DFT results

HSE06+D3 run on C10H14MgN4O8 (space group P-1), +1.5% biaxial strain in the (001) plane finished: calculated minimum direct band gap = 4.843 eV
DD-RSH-CAM run on NbNO2F6 (space group C2/m), at 1.5 GPa finished: calculated energy gap = 10.0 eV